DFT results

formula  symmetry  functional  remark  result  measured
HfCuGeAs(001) slab  P4/nmm  RPA, on RPBE's structures  -  CO adsorption energy (RPA) -0.77 eV  -
aluminum nitride  -  r²SCAN  -  volumetric mass density 3.27 g/cm³; energy above the convex hull of competing phases -1623 meV per atom; crystal binding energy relative to isolated atoms 5.82 eV per atom  density 3.25 g/cm³ (ceramic), cohesive energy 5.76 eV per atom (heats of formation)
Ca3HfV12O32  C2/m  r2SCAN+U  the magnetic order is undecided  net magnetic moment μ 0.12 Bohr magnetons per atom  -
Mn₂ScO₆  P3̄1m  r²SCAN  with most of the surface rearranged  elongation of the equilibrium crystal habit 1  -